r2SCAN meta-GGA predicts that Cu at the Al position in Ta2AlC MAX phase (site fraction 1/8) has a length of lattice vector a of 3.074 Å, a c of 13.92 Å, an average bond length at the dopant site (12 nearest neighbors) of 2.951 Å and a relative change in volume per atom of -0.309 %. r2SCAN meta-GGA gives Ni at the Sn position in kesterite-type Cu2ZnSnS4 (site fraction 1/5) a length of lattice vector a of 5.377 Å, a c of 10.74 Å, an average bond length at the dopant site (4 nearest neighbors) of 2.233 Å and a relative change in volume per atom of -2.114 %. r²SCAN+D3(BJ) gives TaMoS4 (space group R3m) a length of lattice vector a of 3.249 Å and a c of 36.43 Å. r2SCAN meta-GGA predicts that Hf at the Sc position in Sc2FeCo3 (space group R-3m) (site fraction 1/8) has a length of lattice vector a of 4.968 Å, a c of 11.68 Å, an average bond length at the dopant site (16 nearest neighbors) of 2.902 Å and a relative change in volume per atom of -0.180 %. GGA-PBEsol gives Ni at the Co position in Co3Si (space group P63/mmc) (site fraction 1/18) a length of lattice vector a of 4.896 Å, a c of 3.907 Å, an average bond length at the dopant site (12 nearest neighbors) of 2.434 Å and a relative change in volume per atom of 0.186 %. r2SCAN meta-GGA predicts that LiNbFeSn (space group F-43m) has a length of lattice vector a of 6.119 Å, a mass density of 7.955 g/cm³, an average distance from each atom to its closest neighbor of 2.650 Å and a shortest interatomic contact of 2.650 Å. r²SCAN+rVV10 predicts that a substitutional Cl dopant in rhombohedral graphite (C) (space group R-3m) (site fraction 1/64) (remark: doubtful: the cell's symmetry or starting geometry may have kept it from a lower structure) has a length of lattice vector a of 2.464 Å, a c of 10.18 Å, an average bond length at the dopant site (3 nearest neighbors) of 1.761 Å and a relative change in volume per atom of 2.783 %. r2SCAN meta-GGA predicts that Pb at the Si position in Sr2RhCoSi2 (space group P-4m2) (with 12.5% lead) has a length of lattice vector a of 4.042 Å, a c of 8.920 Å, an average bond length at the dopant site (4 nearest neighbors) of 2.670 Å and a relative change in volume per atom of 1.219 %. r2SCAN meta-GGA gives Y2CoS2Te2O14 (space group P-1) a length of lattice vector a of 5.261 Å, a unit cell dimension b of 7.808 Å and a c of 8.077 Å. r2SCAN meta-GGA predicts that Th3As4 (space group I-43d) has a length of lattice vector a of 8.905 Å. In experiments on it, a = 8.85 Å (Th3P4 type). r2SCAN meta-GGA predicts that BaAgCuSb2 (space group P4/nmm) has a length of lattice vector a of 4.772 Å and a c of 11.08 Å. r2SCAN meta-GGA gives Sr at the Lu position in LuCuO2 (space group P63/mmc) (site fraction 1/8) a length of lattice vector a of 3.462 Å, a c of 11.43 Å, an average bond length at the dopant site (6 nearest neighbors) of 2.432 Å and a relative change in volume per atom of 2.446 %. r2SCAN meta-GGA predicts that CdIn2O4 (space group I41/amd) has a length of lattice vector a of 6.524 Å and a c of 9.223 Å. r2SCAN meta-GGA predicts that Se substituting for Te in Pb7S6Te (space group R-3m) (1 in 4) has a length of lattice vector a of 4.272 Å, a c of 73.21 Å, an average bond length at the dopant site (6 nearest neighbors) of 3.111 Å and a relative change in volume per atom of -0.590 %. GGA-PBEsol gives Ce substituting for La in Mg2LaPd2 (space group I4/mmm) (1 in 5) a length of lattice vector a of 4.097 Å, a c of 12.39 Å, an average bond length at the dopant site (8 nearest neighbors) of 3.152 Å and a relative change in volume per atom of -0.708 %. r2SCAN meta-GGA predicts that In at the Cd position in RaCd2Sb2 (space group P-3m1) (site fraction 1/12) has a length of lattice vector a of 4.894 Å, a c of 8.290 Å, an average bond length at the dopant site (4 nearest neighbors) of 2.944 Å and a relative change in volume per atom of 0.963 %.